DFT results

Mg2ZnO3 (P42/mmc), Li substituting for Zn, 1 in 4 by hybrid DFT (HSE06) => calculated largest eigenvalue gap in the neighborhood of the Fermi level 3.354 eV, calculated energy separation between the highest filled and lowest empty states 0.000 eV, net spin magnetisation per cell 1 μB, largest local magnetic moment (spin contribution) 0.139 μB
W2InScO8 (P-3m1) by r2SCANh => E_onset (α = 10 μm⁻¹) 5.479 eV, reflectance at 589 nm 9.959 %, refractive index at a wavelength of 589 nm 1.922, extinction coefficient k at 589 nm 0.000, refractive index at a wavelength of 193 nm 2.594, extinction coefficient k at 193 nm 0.776